Formula	Symmetry	Theory	Result
Al4 Pd3 Ru1	Im-3m	DFT (r2SCAN)	ρ_calc 7.897 g/cc; nearest-neighbor distance averaged over all atoms 2.623 Å; unit-cell edge length a 6.057 Å; average distance from Pd to its 8 nearest neighbors 2.623 Å; average distance from Ru to its 8 nearest neighbors 2.623 Å
ordered Cs0.5K1.5AuAs	Pm	MACE-MPA-0 (machine-learned potential)	average volume per atom 32.8 A^3/atom